Relaxed structures from a DFT study of these cases:
- a P vacancy with added F near the interface of pseudomorphic In0.5Ga0.5As on InP(001)
- a P vacancy near the interface of pseudomorphic In0.5Ga0.5As on InP(001)

They can include metastable forms and reference structures, such as a clean host or a free molecule. Learned potentials proposed many of the starting structures, and made any amorphous part.

A periodic cell (As56FGa24In72P40, net moment 1 μB), relaxed in r2SCAN:
193
Lattice="11.8138 0 0 0 11.8138 0 0 0 35.5036" pbc="T T T"
As 4.375 1.58 0.775
As 10.283 1.582 0.775
As 1.534 4.344 0.775
As 7.443 4.346 0.775
As 4.375 7.488 0.775
As 10.281 7.486 0.775
As 1.536 10.252 0.775
As 7.441 10.252 0.774
In 0.002 0.009 2.206
In 5.908 0.009 2.206
Ga 2.955 2.962 2.245
Ga 8.863 2.964 2.245
In 0 5.915 2.206
In 5.908 5.916 2.206
Ga 2.955 8.87 2.245
Ga 8.861 8.87 2.245
As 1.603 1.467 3.691
As 7.511 1.467 3.69
As 4.306 4.459 3.691
As 10.213 4.459 3.693
As 1.603 7.373 3.69
As 7.51 7.374 3.691
As 4.306 10.366 3.692
As 10.213 10.366 3.691
In 0.002 2.962 5.137
In 5.908 2.963 5.136
In 0.001 8.87 5.136
In 5.908 8.87 5.137
Ga 2.954 0.009 5.168
Ga 8.862 0.01 5.167
Ga 2.955 5.916 5.167
Ga 8.861 5.917 5.168
As 4.319 1.49 6.618
As 10.226 1.489 6.618
As 1.59 4.438 6.619
As 7.496 4.437 6.618
As 4.319 7.396 6.618
As 10.226 7.397 6.619
As 1.589 10.344 6.618
As 7.496 10.345 6.618
In 0.001 0.01 8.09
In 5.908 0.01 8.089
Ga 2.954 2.964 8.076
Ga 8.861 2.963 8.075
In 0.002 5.917 8.089
In 5.908 5.917 8.09
Ga 2.954 8.87 8.075
Ga 8.861 8.871 8.076
As 1.597 1.494 9.547
As 7.504 1.494 9.547
As 4.311 4.435 9.547
As 10.218 4.435 9.545
As 1.597 7.401 9.547
As 7.504 7.4 9.547
As 4.311 10.342 9.546
As 10.218 10.342 9.547
Ga 2.954 0.011 11.005
Ga 8.861 0.011 11.006
In 0 2.966 11.02
In 5.908 2.964 11.021
Ga 2.954 5.918 11.006
Ga 8.862 5.917 11.005
In 0.001 8.872 11.021
In 5.907 8.872 11.02
As 4.319 1.473 12.475
As 10.226 1.474 12.475
As 1.588 4.457 12.476
As 7.496 4.456 12.475
As 4.319 7.381 12.475
As 10.227 7.38 12.475
As 1.589 10.364 12.476
As 7.495 10.364 12.475
Ga 2.952 2.964 13.915
Ga 8.859 2.964 13.918
Ga 2.954 8.873 13.918
Ga 8.86 8.871 13.914
In 0.003 0.015 13.976
In 5.908 0.012 13.978
In 0.004 5.922 13.979
In 5.91 5.92 13.975
As 1.604 1.52 15.407
As 7.507 1.52 15.408
As 4.306 4.411 15.397
As 10.213 4.411 15.4
As 1.605 7.431 15.409
As 7.508 7.43 15.404
As 4.306 10.317 15.406
As 10.212 10.318 15.397
Ga 8.861 0.004 16.844
Ga 2.963 5.919 16.844
Ga 8.863 5.919 16.841
Ga 2.956 0.011 16.851
In -0.001 2.969 16.914
In 5.898 2.966 16.914
In 0.001 8.883 16.914
In 5.907 8.874 16.92
As 4.364 1.39 18.332
As 10.277 1.38 18.314
As 1.551 4.542 18.315
As 7.438 4.547 18.312
As 4.373 7.294 18.332
As 10.271 7.306 18.313
As 7.45 10.446 18.331
As 1.541 10.455 18.332
In 2.931 2.952 19.914
In 8.854 2.959 19.872
In 0.009 5.929 19.925
In 2.955 8.872 19.906
In 8.846 8.85 19.915
In 0.016 0.039 19.964
In 5.91 0.014 19.957
In 5.934 5.936 19.965
P 10.349 4.416 21.308
P 1.44 1.546 21.429
P 7.381 1.516 21.393
P 4.439 4.42 21.362
P 1.47 7.418 21.394
P 7.414 7.386 21.43
P 4.439 10.327 21.395
P 10.346 10.328 21.362
In 2.942 0.027 22.856
In 5.879 2.963 22.896
In 2.984 5.923 22.857
In 0.006 8.904 22.897
In 5.923 8.86 22.896
In 8.859 11.8 22.856
In 11.733 3.049 22.992
In 8.949 5.832 22.956
P 10.334 1.4 24.352
P 4.427 1.465 24.353
F 10.338 4.441 24.351
P 1.567 4.45 24.352
P 7.306 4.452 24.353
P 4.425 7.407 24.352
P 10.333 7.474 24.353
P 1.502 10.358 24.353
P 7.374 10.36 24.352
In 2.983 2.962 25.846
In 8.944 3.05 25.755
In 11.734 5.84 25.756
In 5.879 5.926 25.848
In 8.857 8.903 25.847
In 0.006 11.799 25.847
In 5.924 0.029 25.852
In 2.94 8.859 25.852
P 1.475 1.492 27.308
P 7.422 1.526 27.272
P 4.434 4.442 27.337
P 1.441 7.359 27.273
P 7.386 7.395 27.309
P 4.434 10.35 27.304
P 10.341 10.35 27.337
P 10.341 4.445 27.392
In 2.955 0.012 28.785
In 8.849 0.036 28.777
In 0.008 2.959 28.817
In 5.933 2.952 28.776
In 2.93 5.931 28.777
In 8.855 5.926 28.819
In 0.014 8.848 28.776
In 5.908 8.872 28.784
P 4.432 1.497 30.258
P 10.332 1.487 30.279
P 1.493 4.435 30.279
P 7.382 4.431 30.279
P 4.421 7.402 30.258
P 10.335 7.412 30.279
P 1.483 10.335 30.258
P 7.392 10.345 30.258
In 0.002 0 31.719
In 5.907 0.009 31.713
In 0 5.916 31.722
In 5.897 5.918 31.719
In 2.966 2.963 31.76
In 8.863 2.965 31.764
In 2.956 8.872 31.754
In 8.861 8.882 31.761
P 1.475 1.46 33.215
P 7.377 1.461 33.219
P 4.438 4.464 33.228
P 10.345 4.464 33.225
P 1.474 7.371 33.219
P 7.377 7.372 33.215
P 4.438 10.371 33.218
P 10.345 10.371 33.228
In 2.955 0.009 34.719
In 8.861 0.012 34.723
In 0.005 2.96 34.664
In 5.911 2.962 34.669
In 2.952 5.917 34.723
In 8.858 5.92 34.718
In 0.003 8.867 34.669
In 5.908 8.87 34.665

A periodic cell (As56FGa24In72P40, charge +1), relaxed in HSE06:
193
Lattice="11.8138 0 0 0 11.8138 0 0 0 35.5036" pbc="T T T"
As 4.384 1.55 0.764
As 10.3 1.549 0.766
As 1.546 4.325 0.766
As 7.452 4.326 0.766
As 4.401 7.463 0.778
As 10.298 7.456 0.767
As 1.546 10.241 0.764
As 7.445 10.224 0.778
Ga 2.965 2.939 2.246
Ga 8.875 2.938 2.243
In 0.015 5.892 2.213
In 5.928 5.893 2.219
Ga 8.872 8.84 2.25
Ga 2.965 8.851 2.245
In 0.015 11.801 2.216
In 5.917 11.803 2.213
As 1.607 1.452 3.69
As 7.513 1.452 3.686
As 4.319 4.436 3.685
As 10.226 4.436 3.686
As 1.607 7.36 3.686
As 7.517 7.356 3.695
As 4.317 10.345 3.688
As 10.225 10.343 3.685
In 0.007 2.945 5.143
In 5.915 2.945 5.142
In 0.007 8.852 5.142
In 5.914 8.853 5.143
Ga 2.962 5.9 5.166
Ga 8.871 5.896 5.171
Ga 2.961 11.807 5.169
Ga 8.868 11.806 5.166
As 4.326 1.474 6.617
As 10.232 1.473 6.616
As 1.588 4.427 6.615
As 7.495 4.425 6.617
As 4.326 7.38 6.616
As 10.234 7.38 6.618
As 1.587 10.333 6.616
As 7.495 10.333 6.616
Ga 2.956 2.952 8.075
Ga 8.862 2.951 8.075
In 0.003 5.904 8.092
In 5.909 5.904 8.092
Ga 2.955 8.858 8.075
Ga 8.863 8.858 8.075
In 0.002 11.811 8.092
In 5.91 11.811 8.092
As 1.59 1.486 9.545
As 7.497 1.486 9.545
As 4.313 4.425 9.546
As 10.219 4.425 9.546
As 1.59 7.393 9.545
As 7.497 7.393 9.546
As 4.312 10.332 9.545
As 10.219 10.332 9.546
Ga 2.95 0.004 11.002
Ga 8.857 0.004 11.001
In 5.904 2.956 11.019
In 11.81 2.956 11.019
Ga 2.949 5.911 11.001
Ga 8.857 5.911 11.002
In 5.903 8.863 11.018
In 11.81 8.863 11.019
As 4.315 1.47 12.476
As 10.221 1.47 12.475
As 1.577 4.453 12.474
As 7.484 4.453 12.476
As 4.313 7.377 12.474
As 10.221 7.377 12.476
As 1.577 10.359 12.475
As 7.483 10.361 12.473
Ga 2.944 2.964 13.908
Ga 8.852 2.963 13.91
Ga 2.944 8.869 13.91
Ga 8.85 8.872 13.907
In 5.899 0.009 13.969
In 11.804 0.008 13.967
In 5.895 5.915 13.966
In 11.805 5.915 13.969
As 1.584 1.52 15.4
As 7.492 1.52 15.406
As 4.295 4.414 15.404
As 10.203 4.412 15.406
As 1.585 7.426 15.406
As 7.487 7.431 15.398
As 4.296 10.319 15.405
As 10.201 10.32 15.404
Ga 2.938 0.015 16.826
Ga 8.847 0.015 16.834
Ga 2.938 5.92 16.834
Ga 8.84 5.927 16.821
In 5.893 2.969 16.897
In 11.802 2.965 16.898
In 5.893 8.874 16.901
In 11.798 8.874 16.897
As 4.346 1.402 18.319
As 10.259 1.399 18.328
As 1.521 4.54 18.328
As 7.426 4.553 18.317
As 4.348 7.306 18.327
As 10.246 7.308 18.317
As 1.518 10.455 18.319
As 7.428 10.451 18.327
In 5.886 0.026 19.912
In 11.799 0.018 19.923
In 2.935 2.968 19.876
In 8.847 2.991 19.859
In 5.885 5.925 19.921
In 11.776 5.919 19.906
In 2.927 8.882 19.864
In 8.842 8.881 19.875
P 1.421 7.43 21.349
P 1.448 1.521 21.384
P 7.352 1.547 21.35
P 4.414 4.429 21.379
P 10.322 4.429 21.387
P 7.361 7.421 21.378
P 4.403 10.348 21.361
P 10.322 10.338 21.38
In 2.93 0.023 22.829
In 8.85 0.071 22.783
In 2.881 5.917 22.781
In 8.839 5.928 22.833
In 5.876 8.891 22.827
In 5.893 2.978 22.865
In 11.793 2.973 22.877
In 11.789 8.874 22.864
P 4.328 7.427 24.245
P 7.338 10.439 24.247
P 4.403 1.501 24.321
P 10.309 1.494 24.34
P 1.457 4.46 24.339
P 7.377 4.457 24.346
P 10.312 7.387 24.346
P 1.45 10.366 24.321
In 5.74 5.894 25.659
In 8.874 9.024 25.661
In 5.882 0.043 25.79
In 11.793 0.013 25.804
In 2.94 2.974 25.803
In 8.833 2.954 25.829
In 11.812 5.934 25.829
In 2.91 8.885 25.789
P 7.066 7.698 26.945
P 1.505 1.446 27.272
P 7.384 1.459 27.295
P 10.426 4.342 27.3
P 4.436 4.435 27.291
P 1.493 7.381 27.295
P 10.334 10.333 27.291
P 4.399 10.369 27.254
F 8.091 6.657 27.761
In 0.081 2.872 28.791
In 5.917 2.934 28.754
In 2.96 5.898 28.779
In 0.019 8.849 28.754
In 5.812 8.955 28.816
In 2.955 11.811 28.782
In 8.869 11.807 28.78
In 9.296 5.469 29.226
P 4.445 1.472 30.246
P 1.492 10.309 30.246
P 10.35 1.458 30.261
P 7.383 4.322 30.342
P 1.508 4.404 30.26
P 4.443 7.369 30.254
P 10.429 7.395 30.338
P 7.41 10.311 30.253
In 5.928 5.908 31.746
In 0.019 11.787 31.723
In 5.921 11.797 31.717
In 2.98 2.934 31.76
In 8.882 2.857 31.838
In 0.096 5.885 31.797
In 2.969 8.847 31.755
In 8.859 8.839 31.785
P 1.489 1.438 33.202
P 4.458 4.433 33.21
P 10.366 4.427 33.213
P 7.395 7.345 33.231
P 4.449 10.344 33.202
P 10.36 10.336 33.21
P 7.379 1.394 33.254
P 1.531 7.36 33.253
In 0.024 2.929 34.675
In 5.92 2.937 34.68
In 2.997 5.883 34.746
In 8.886 5.882 34.728
In 0.016 8.847 34.681
In 5.914 8.853 34.675
In 2.968 11.799 34.714
In 8.885 11.771 34.746

A periodic cell (As56FGa24In72P40, net moment 1 μB), relaxed in HSE06:
193
Lattice="11.8138 0 0 0 11.8138 0 0 0 35.5036" pbc="T T T"
As 4.383 1.573 0.756
As 10.29 1.574 0.752
As 1.538 4.349 0.752
As 7.447 4.352 0.755
As 4.383 7.48 0.752
As 10.288 7.478 0.759
As 1.537 10.256 0.754
As 7.444 10.257 0.752
In 0.004 0.006 2.194
In 5.912 0.005 2.195
Ga 2.958 2.959 2.228
Ga 8.866 2.96 2.227
In 0.006 5.91 2.196
In 5.911 5.914 2.194
Ga 2.958 8.866 2.227
Ga 8.863 8.867 2.228
As 1.601 1.465 3.677
As 7.509 1.466 3.677
As 4.314 4.452 3.677
As 10.221 4.451 3.679
As 1.602 7.372 3.677
As 7.507 7.373 3.678
As 4.313 10.358 3.678
As 10.22 10.359 3.678
In 0.002 2.955 5.131
In 5.909 2.956 5.129
In 0.002 8.863 5.129
In 5.908 8.863 5.131
Ga 2.955 0.003 5.156
Ga 8.862 0.004 5.156
Ga 2.956 5.91 5.156
Ga 8.862 5.91 5.156
As 4.324 1.48 6.611
As 10.231 1.48 6.612
As 1.586 4.431 6.611
As 7.493 4.431 6.61
As 4.324 7.387 6.612
As 10.231 7.387 6.611
As 1.585 10.338 6.611
As 7.493 10.339 6.611
In -0.001 -0.001 8.086
In 5.906 0 8.086
Ga 2.953 2.954 8.07
Ga 8.86 2.954 8.07
In 0 5.907 8.085
In 5.906 5.906 8.086
Ga 2.952 8.861 8.07
Ga 8.86 8.861 8.07
As 1.591 1.483 9.545
As 7.497 1.483 9.545
As 4.314 4.423 9.546
As 10.221 4.423 9.545
As 1.59 7.39 9.546
As 7.497 7.391 9.544
As 4.314 10.33 9.545
As 10.22 10.329 9.546
In 5.903 2.95 11.021
In 11.811 2.951 11.02
Ga 2.95 5.905 11.004
Ga 8.857 5.904 11.002
In 5.904 8.858 11.02
In 11.81 8.857 11.021
Ga 2.95 11.812 11.003
Ga 8.857 11.812 11.004
As 4.318 1.458 12.48
As 10.226 1.459 12.48
As 1.581 4.441 12.48
As 7.488 4.442 12.478
As 4.319 7.366 12.48
As 10.224 7.364 12.48
As 1.581 10.349 12.479
As 7.487 10.349 12.48
Ga 2.948 2.948 13.919
Ga 8.854 2.949 13.917
Ga 2.948 8.856 13.917
Ga 8.854 8.855 13.917
In 5.902 5.901 13.975
In 11.807 5.9 13.976
In 5.9 11.808 13.978
In 11.809 11.809 13.976
As 1.592 1.5 15.415
As 7.498 1.503 15.412
As 4.305 4.394 15.412
As 10.21 4.392 15.415
As 1.589 7.41 15.41
As 7.497 7.409 15.414
As 4.301 10.301 15.415
As 10.211 10.299 15.411
Ga 2.943 5.899 16.839
Ga 8.854 5.902 16.845
Ga 8.852 11.804 16.839
In 5.899 2.946 16.915
In 11.804 2.942 16.916
In 5.895 8.851 16.915
In 11.808 8.855 16.914
Ga 2.946 11.807 16.851
As 4.359 1.374 18.34
As 10.268 1.36 18.336
As 1.534 4.516 18.331
As 7.44 4.52 18.334
As 4.346 7.282 18.336
As 10.269 7.283 18.337
As 1.53 10.424 18.346
As 7.435 10.428 18.331
In 2.94 2.943 19.895
In 8.849 2.935 19.881
In 5.887 5.896 19.928
In 11.812 5.898 19.93
In 2.942 8.854 19.908
In 8.85 8.86 19.884
In 5.896 11.801 19.942
In 11.806 11.801 19.954
P 1.462 1.488 21.4
P 7.365 1.49 21.382
P 4.427 4.397 21.382
P 10.353 4.381 21.363
P 1.458 7.383 21.409
P 7.349 7.415 21.363
P 4.426 10.308 21.4
P 10.319 10.303 21.409
In 8.822 5.87 22.756
In 8.857 0.025 22.856
In 5.879 2.927 22.883
In 0.001 2.953 22.899
In 2.977 5.905 22.856
In 0.003 8.864 22.898
In 5.906 8.862 22.899
In 2.939 11.8 22.861
P 4.408 1.454 24.348
P 1.52 4.42 24.336
P 7.358 4.408 24.297
P 7.37 10.384 24.336
P 10.333 1.481 24.354
P 4.435 7.379 24.354
P 1.472 10.335 24.371
P 10.181 7.228 24.495
F 9.137 6.186 25.564
In 0.012 0.03 25.837
In 5.908 0.029 25.84
In 2.981 2.956 25.839
In 8.875 3.003 25.821
In 5.955 5.923 25.821
In 2.982 8.874 25.836
In 0.114 5.881 25.864
In 8.832 8.975 25.864
P 1.496 1.488 27.311
P 7.4 1.504 27.295
P 4.457 4.449 27.295
P 10.399 4.412 27.331
P 1.519 7.408 27.327
P 7.362 7.446 27.332
P 4.442 10.359 27.311
P 10.361 10.382 27.327
In 8.88 5.928 28.741
In 2.964 0.012 28.788
In 8.862 0.033 28.794
In 0.022 2.942 28.809
In 5.922 2.97 28.779
In 2.985 5.91 28.794
In 0.009 8.871 28.787
In 5.893 8.884 28.809
P 7.41 4.446 30.239
P 10.339 7.399 30.248
P 4.439 1.499 30.253
P 10.343 1.489 30.277
P 1.504 4.431 30.262
P 4.429 7.402 30.278
P 1.492 10.341 30.258
P 7.395 10.353 30.261
In 0.01 0.002 31.722
In 5.915 0.019 31.717
In 8.867 2.975 31.745
In 0.011 5.917 31.703
In 5.927 5.914 31.708
In 8.87 8.873 31.74
In 2.971 2.964 31.754
In 2.954 8.871 31.76
P 1.483 1.465 33.204
P 7.388 1.473 33.205
P 4.453 4.463 33.205
P 10.354 4.466 33.201
P 1.473 7.37 33.208
P 7.391 7.374 33.201
P 4.444 10.371 33.205
P 10.349 10.362 33.208
In 2.961 0.009 34.706
In 8.866 0.01 34.7
In 0.007 2.962 34.651
In 5.916 2.964 34.659
In 2.962 5.914 34.7
In 8.87 5.918 34.701
In 0.003 8.865 34.66
In 5.915 8.869 34.651

A periodic cell (As56FGa24In72P40, charge -1), relaxed in HSE06:
193
Lattice="11.8138 0 0 0 11.8138 0 0 0 35.5036" pbc="T T T"
As 4.383 1.558 0.758
As 10.292 1.558 0.758
As 1.539 4.333 0.758
As 7.447 4.335 0.758
As 4.385 7.466 0.758
As 10.29 7.464 0.758
As 1.539 10.242 0.758
As 7.445 10.24 0.758
Ga 2.961 2.946 2.23
Ga 8.869 2.946 2.23
In 0.008 5.899 2.196
In 5.916 5.901 2.197
Ga 2.962 8.853 2.23
Ga 8.867 8.851 2.23
In 0.009 11.807 2.197
In 5.915 11.807 2.196
As 1.605 1.453 3.684
As 7.512 1.453 3.683
As 4.318 4.44 3.682
As 10.225 4.439 3.683
As 1.606 7.359 3.682
As 7.512 7.359 3.685
As 4.318 10.346 3.683
As 10.224 10.346 3.682
In 0.008 2.946 5.136
In 5.915 2.946 5.135
In 0.008 8.853 5.135
In 5.915 8.853 5.136
Ga 2.962 5.899 5.161
Ga 8.869 5.899 5.162
Ga 2.962 11.806 5.162
Ga 8.868 11.806 5.161
As 4.331 1.47 6.618
As 10.238 1.47 6.618
As 1.593 4.422 6.618
As 7.5 4.421 6.617
As 4.331 7.377 6.618
As 10.238 7.377 6.618
As 1.593 10.328 6.617
As 7.5 10.329 6.618
Ga 2.962 2.946 8.079
Ga 8.869 2.946 8.079
In 0.008 5.899 8.096
In 5.915 5.899 8.095
Ga 2.962 8.853 8.079
Ga 8.869 8.853 8.079
In 0.008 11.806 8.095
In 5.915 11.806 8.096
As 1.6 1.477 9.552
As 7.507 1.477 9.553
As 4.324 4.415 9.553
As 10.23 4.415 9.554
As 1.6 7.383 9.553
As 7.507 7.383 9.551
As 4.324 10.322 9.554
As 10.23 10.322 9.553
In 0.009 2.945 11.034
In 5.915 2.945 11.034
Ga 2.962 5.899 11.016
Ga 8.868 5.9 11.015
In 0.009 8.853 11.034
In 5.916 8.851 11.034
Ga 2.962 11.807 11.015
Ga 8.869 11.806 11.016
As 4.33 1.453 12.489
As 10.238 1.453 12.489
As 1.593 4.438 12.489
As 7.499 4.439 12.488
As 4.332 7.359 12.489
As 10.237 7.361 12.488
As 1.593 10.346 12.489
As 7.5 10.345 12.488
Ga 2.962 2.946 13.934
Ga 8.87 2.948 13.931
Ga 2.964 8.854 13.932
Ga 8.87 8.855 13.934
In 0.006 5.898 13.992
In 5.912 5.897 13.996
In 0.008 11.806 13.995
In 5.914 11.803 13.993
As 1.605 1.501 15.425
As 7.512 1.501 15.417
As 4.316 4.388 15.428
As 10.226 4.389 15.425
As 1.605 7.407 15.417
As 7.512 7.408 15.42
As 4.316 10.298 15.426
As 10.226 10.299 15.428
Ga 8.868 0 16.863
In 0.009 2.945 16.94
In 5.915 2.937 16.934
Ga 2.954 5.9 16.863
Ga 8.867 5.9 16.86
In 0.017 8.853 16.933
In 5.917 8.85 16.933
Ga 2.96 11.808 16.869
As 7.457 4.511 18.339
As 4.366 7.282 18.341
As 10.291 7.276 18.338
As 7.452 10.435 18.34
As 4.376 1.369 18.357
As 10.279 1.377 18.356
As 1.544 4.521 18.357
As 1.552 10.425 18.356
In 2.962 2.947 19.92
In 8.883 2.968 19.929
In 5.909 5.893 19.937
In 2.983 8.867 19.928
In 8.875 8.859 19.889
In 11.798 5.885 19.974
In 0.006 11.806 19.965
In 5.901 11.783 19.974
P 7.381 7.403 21.33
P 1.477 1.492 21.411
P 7.383 1.491 21.381
P 4.445 4.404 21.409
P 10.318 4.433 21.443
P 1.477 7.398 21.381
P 4.472 10.279 21.442
P 10.348 10.307 21.408
In 8.87 0.019 22.863
In 5.91 2.919 22.9
In 11.808 2.959 22.897
In 2.935 5.898 22.863
In 0.034 8.857 22.899
In 2.972 11.795 22.86
In 8.788 5.981 22.951
In 5.989 8.78 22.983
P 4.415 1.463 24.36
P 10.356 1.461 24.359
P 1.49 4.413 24.359
P 7.397 4.35 24.36
P 4.355 7.371 24.359
F 7.391 7.378 24.366
P 10.42 7.369 24.36
P 1.489 10.354 24.36
P 7.395 10.415 24.359
In 5.91 0.019 25.841
In 8.872 2.918 25.841
In 2.975 2.961 25.847
In 0.035 5.895 25.841
In 5.995 5.98 25.754
In 8.786 8.771 25.753
In 2.934 8.857 25.84
In 11.806 11.791 25.848
P 1.483 1.469 27.305
P 7.39 1.469 27.336
P 10.344 4.424 27.309
P 4.474 4.458 27.275
P 1.483 7.376 27.336
P 4.441 10.328 27.309
P 10.31 10.294 27.275
P 7.39 7.375 27.393
In 0.007 2.946 28.775
In 5.902 2.969 28.767
In 2.984 5.887 28.768
In 8.874 5.893 28.808
In 5.908 8.859 28.807
In 11.798 8.865 28.767
In 2.961 11.806 28.775
In 8.88 11.783 28.768
P 4.434 1.481 30.252
P 10.339 1.471 30.253
P 1.494 4.417 30.252
P 7.394 4.406 30.273
P 4.423 7.381 30.272
P 10.349 7.385 30.273
P 1.484 10.321 30.252
P 7.398 10.332 30.273
In 5.914 0.003 31.708
In 2.96 2.945 31.739
In 8.869 2.936 31.745
In 0.018 5.899 31.709
In 5.916 5.901 31.711
In 2.951 8.854 31.745
In 8.867 8.852 31.747
In 0.009 11.807 31.702
P 1.479 1.448 33.205
P 7.385 1.448 33.215
P 4.442 4.442 33.207
P 10.353 4.441 33.203
P 1.479 7.354 33.215
P 7.386 7.355 33.212
P 4.441 10.354 33.203
P 10.352 10.353 33.207
In 0.008 2.946 34.651
In 5.914 2.949 34.655
In 2.964 5.898 34.703
In 8.871 5.897 34.698
In 0.005 8.854 34.655
In 5.912 8.856 34.651
In 2.961 11.807 34.699
In 8.869 11.804 34.703

A periodic cell (As56FGa24In72P40, net moment 1 μB), relaxed in HSE06:
193
Lattice="11.8138 0 0 0 11.8138 0 0 0 35.5036" pbc="T T T"
As 4.376 1.558 0.761
As 10.294 1.564 0.771
As 1.532 4.33 0.771
As 7.445 4.337 0.763
As 4.393 7.472 0.777
As 10.287 7.466 0.763
As 1.539 10.248 0.762
As 7.437 10.232 0.776
Ga 2.958 2.947 2.239
Ga 8.868 2.953 2.238
In 0.001 5.9 2.205
In 5.919 5.9 2.209
Ga 8.866 8.849 2.242
Ga 2.959 8.861 2.237
In 0.007 11.808 2.206
In 5.907 11.809 2.203
As 1.602 1.456 3.688
As 7.507 1.458 3.682
As 4.313 4.443 3.686
As 10.219 4.444 3.691
As 1.6 7.364 3.682
As 7.511 7.36 3.693
As 10.22 10.349 3.686
As 4.312 10.352 3.689
In 0.004 2.95 5.136
In 5.91 2.95 5.135
In 0.003 8.856 5.135
In 5.91 8.857 5.136
Ga 2.956 5.905 5.159
Ga 8.864 5.903 5.169
Ga 2.956 11.812 5.165
Ga 8.862 11.812 5.159
As 4.324 1.478 6.616
As 10.229 1.477 6.615
As 1.585 4.429 6.614
As 7.491 4.427 6.617
As 4.322 7.384 6.614
As 10.232 7.385 6.618
As 1.584 10.335 6.616
As 7.492 10.336 6.614
In -0.001 0 8.087
In 5.907 -0.001 8.088
Ga 2.954 2.954 8.072
Ga 8.861 2.953 8.072
In 0.001 5.906 8.089
In 5.906 5.907 8.087
Ga 2.953 8.86 8.072
Ga 8.86 8.861 8.072
As 1.59 1.486 9.544
As 7.497 1.486 9.545
As 4.312 4.426 9.545
As 10.219 4.425 9.546
As 1.59 7.393 9.545
As 7.496 7.393 9.544
As 4.312 10.332 9.545
As 10.219 10.333 9.546
Ga 2.95 0.003 11.001
Ga 8.857 0.003 11
In 5.904 2.956 11.017
In 11.811 2.955 11.017
Ga 2.95 5.91 11
Ga 8.857 5.91 11.001
In 5.904 8.863 11.017
In 11.811 8.863 11.017
As 4.317 1.467 12.475
As 10.223 1.467 12.474
As 1.579 4.451 12.474
As 7.486 4.45 12.475
As 4.316 7.374 12.474
As 10.224 7.374 12.475
As 1.579 10.357 12.475
As 7.486 10.358 12.473
Ga 2.947 2.96 13.909
Ga 8.854 2.959 13.909
Ga 2.947 8.866 13.91
Ga 8.854 8.868 13.909
In 5.902 0.006 13.969
In 11.807 0.005 13.969
In 5.899 5.912 13.968
In 11.808 5.912 13.969
As 1.588 1.516 15.401
As 7.496 1.516 15.405
As 4.3 4.409 15.404
As 10.209 4.406 15.402
As 1.589 7.422 15.405
As 7.493 7.425 15.399
As 4.301 10.314 15.402
As 10.206 10.315 15.405
Ga 2.944 0.009 16.829
Ga 8.852 0.01 16.836
Ga 2.943 5.915 16.836
Ga 8.849 5.917 16.824
In 5.898 2.963 16.901
In 11.805 2.961 16.902
In 5.897 8.869 16.902
In 11.803 8.869 16.901
As 4.352 1.393 18.319
As 10.264 1.394 18.327
As 1.526 4.535 18.326
As 7.436 4.543 18.317
As 4.355 7.3 18.325
As 10.257 7.296 18.317
As 1.526 10.448 18.318
As 7.434 10.444 18.325
In 5.892 0.017 19.918
In 11.805 0.013 19.925
In 2.94 2.961 19.878
In 8.852 2.978 19.871
In 5.897 5.918 19.921
In 11.788 5.914 19.918
In 2.935 8.874 19.871
In 8.848 8.869 19.874
P 1.455 1.513 21.381
P 7.36 1.528 21.356
P 4.427 4.419 21.366
P 10.328 4.423 21.386
P 1.439 7.421 21.356
P 7.364 7.417 21.376
P 4.412 10.338 21.363
P 10.331 10.323 21.366
In 2.938 0.015 22.836
In 8.855 0.036 22.792
In 2.915 5.911 22.792
In 8.844 5.923 22.839
In 5.883 8.882 22.844
In 5.894 2.967 22.866
In 11.8 2.966 22.882
In 11.799 8.872 22.866
P 4.41 1.49 24.321
P 10.316 1.469 24.317
P 7.375 4.447 24.33
P 1.481 4.452 24.318
P 4.356 7.415 24.269
P 10.321 7.389 24.331
P 1.46 10.358 24.321
P 7.35 10.411 24.27
In 5.78 5.885 25.698
In 8.882 8.986 25.698
In 5.892 0.036 25.802
In 11.802 0.013 25.806
In 8.849 2.948 25.801
In 2.94 2.964 25.805
In 0.003 5.917 25.805
In 2.916 8.874 25.802
P 7.136 7.629 27.028
P 10.415 4.349 27.223
P 1.498 1.454 27.277
P 7.382 1.475 27.288
P 4.426 4.431 27.285
P 1.475 7.383 27.289
P 10.336 10.342 27.285
P 4.404 10.363 27.256
F 8.116 6.642 27.905
In 2.952 0 28.777
In 8.864 0.001 28.776
In 0.041 2.913 28.772
In 5.901 2.941 28.767
In 2.953 5.903 28.776
In 0.009 8.865 28.768
In 5.82 8.947 28.816
In 9.489 5.278 29.402
P 4.428 1.47 30.247
P 1.495 10.325 30.247
P 10.34 1.466 30.253
P 7.323 4.347 30.332
P 1.5 4.414 30.253
P 4.423 7.385 30.254
P 10.401 7.457 30.33
P 7.393 10.332 30.254
In 2.975 2.954 31.747
In 5.897 5.908 31.736
In 0.001 11.794 31.71
In 5.909 11.812 31.718
In 8.857 2.902 31.792
In 0.048 5.91 31.751
In 2.955 8.857 31.756
In 8.862 8.875 31.775
P 7.38 1.412 33.246
P 1.476 1.452 33.193
P 4.437 4.446 33.229
P 10.353 4.441 33.211
P 1.512 7.358 33.245
P 7.383 7.359 33.213
P 4.44 10.353 33.207
P 10.352 10.361 33.231
In 2.953 0 34.701
In 0.009 2.945 34.661
In 5.915 2.943 34.668
In 2.973 5.896 34.745
In 8.873 5.895 34.711
In 0.011 8.852 34.669
In 5.911 8.856 34.663
In 8.872 11.795 34.746
